Calculated properties

## As$_{2}$Sb$_{2}$SeTe$_{2}$S$_{3}$, free-standing 2D crystal
PBEsol results
remark: doubtful
E$_{vac}$ − E$_{CBM}$: 5.20 eV

## (001)-oriented alpha-cristobalite germanium dioxide surface, 10.8 Å film
r2SCAN results
E$_{vac}$ − E$_{CBM}$: 5.52 eV

## LaYO$_{3}$ (lanthanum yttrium oxide) (P$\bar{3}$m1, no. 164), (11$\bar{2}$0) face, 7.6 Å film
PBEsol results
E$_{vac}$ − E$_{CBM}$: 1.38 eV

## (11$\bar{2}$0)-oriented InGaPSb surface (R3m, no. 160), 4.3 Å film
PBE+D3 results
E$_{vac}$ − E$_{CBM}$: 3.70 eV